Calculated properties

TaP (I41md) by DFT (r2SCAN) (remark: not checked against measurements) → bulk ballistic conductance per area at 300 K (along [11-1]) 0.0307 ×10¹⁵ S/m²
NiAl (Pm-3m) by DFT (r2SCAN) (remark: not checked against measurements) → bulk ballistic conductance per area at 300 K (along [011]) 1.03 ×10¹⁵ S/m²
Al (No. 225) by RPBE on rescaled r2SCAN geometries (remark: not checked against measurements) → bulk ballistic conductance per area at 300 K (along [001]) 1.53 ×10¹⁵ S/m²
RhAl (No. 221) by PBEsol on rescaled r2SCAN geometries (remark: not checked against measurements) → bulk ballistic conductance per area at 300 K (along [1-21]) 0.437 ×10¹⁵ S/m²
Al3Sc (Pm-3m) by DFT (r2SCAN) (remark: not checked against measurements) → bulk ballistic conductance per area at 300 K (along [001]) 0.581 ×10¹⁵ S/m²
NbAs (No. 109) by RPBE on rescaled r2SCAN geometries (remark: not checked against measurements) → bulk ballistic conductance per area at 300 K (along [001]) 0.0221 ×10¹⁵ S/m²
Mo3Al (No. 223) by DFT (r2SCAN) (remark: not checked against measurements) → bulk ballistic conductance per area at 300 K (along [111]) 0.512 ×10¹⁵ S/m²
TaN (No. 187) by PBEsol on rescaled r2SCAN geometries (remark: not checked against measurements) → bulk ballistic conductance per area at 300 K (along [11-20]) 0.0464 ×10¹⁵ S/m²